formula & space group & case & method & mean nearest-neighbour distance [Å] & z$_{max}$ − z$_{min}$ of the slab's atomic positions [Å] & shortest interatomic contact [Å] \\
\hline
Mo$_2$CoNi$_2$Si$_4$(11-20) & P-3m1 & slab thickness = 3.8 Å & r²SCAN & 2.254 & 2.414 & 2.190 \\